Q: What does PET-OMat-S (machine-learned potential) give for a Sn_Al center (next to 3 Rh) in CoRhAl6 [P-6m2] (substitution level 1/24)?
A: The substitution energy is 1.9 eV.

Q: What does PBEsol give for the (001) facet of HfSnO4 [P2_1/m] (13.6 Å slab)?
A: The ionization potential (IP) is 6.8 eV.

Q: What does MACE-MPA-0 (machine-learned potential) give for Sb3As4P [R3m] (remark: doubtful: it relaxed to a cell whose proportions differ from the given one's by over 8%)?
A: The atomic volume is 26 Å³ per atom.

Task: estimate the PBE result for Pd2In3 [P-3m1].
Answer: density of states within about 0.2 eV of the Fermi energy 0.320 states/eV per atom

Task: estimate the PBEsol result for a neutral O vacancy (site 3 of 4) in MgCdZn4O6 [P2/m] (24-atom cell).
Answer: mean radial displacement of the defect's first coordination shell (positive outward) -0.055 angstrom and maximum atomic displacement in the host lattice 0.056 angstrom

Q: What does PBEsol give for the (001) facet of argutite (GeO2) (7.2 Å slab)?
A: The average nearest-neighbor distance is 1.831 angstrom, the z_max − z_min of the slab's atomic positions is 6.111 angstrom and the closest atom–atom distance is 1.791 angstrom.

Task: estimate the r2SCAN result for CdBe3S3Se [P3m1].
Answer: lattice constant a 3.642 angstrom and c-axis length 12.26 angstrom

Task: estimate the PW91 result for the (11-20) facet of Zr2NC [R-3m] (9.8 Å slab).
Answer: theoretical band gap 0.0 eV